{"compound": "trigonal Cu₃PO₄", "space_group": "P-3m1, no. 164", "system": "(0001)-oriented surface, 3 O termination above 3 Cu", "method": "DFT-r2SCAN", "surface formation energy [J m-2]": 0.18}
{"compound": "tetragonal CsSH", "space_group": "I4/m, no. 87", "system": "(110)-oriented surface, a half layer of Cs₂S₂ termination above H, from the bulk band edges", "method": "r2SCAN+rVV10", "VBM depth below vacuum [eV]": 4.72}